Simulation summary

Compound; System; Theory; Remark; Mean H-Zr ICOHP for added hydrogen bonded to 1 Zr [eV]; ⟨ICOBI⟩(H–Zr), added H, CN_Zr = 1
H-covered ZrN(100) at a coverage of 2.4 H atoms/nm², starting from the clean surface; A = 0.84 nm² per surface cell; r²SCAN+rVV10; from a provisional projection; -3.61; 0.70